Simulation summary

With vdW-DF, we obtain for tetraphosphorus triselenide [#166] a computed VBM–CBM gap of 0.00 eV.